Task: estimate the DFT (PBEsol) result for Hg3BeS2Se2 (Cmm2).
Answer: volume 23.7 Å3/atom

Q: What does r2SCAN meta-GGA give for Zr8SiC3 (R-3m) (at 4 GPa)?
A: The volume change is -3.498 %.

Task: estimate the DD-RSH-CAM result for KBa2BiO5 (potassium barium bismuth oxide) (Immm, #71) (-1.5% biaxial strain in the (010) plane).
Answer: calculated smallest direct gap 4.670 eV

Q: What does HSE06 hybrid DFT give for Ir7Mn2 (P-31m) (remark: not the ground state)?
A: The net magnetic moment μ is 0.76 μB per atom.